Calculated properties

LAK on r²SCAN geometries predicts that a Zn atom (bonded to 4 O; 3.66 Å from the defect) at an O vacancy (charge 0; the missing O was bonded to 2 Ga and 1 Zn; nearest metals In at 2.1 Å, Zn at 2.1 Å, Ga at 2.2 Å, Ga at 2.9 Å and In at 3.2 Å) in InGaZnO4 in the amorphous state (remark: such values missed their lab check; a learned potential made the glass) has a ⁶⁷Zn NQCC (C_Q) of 20.2 MHz.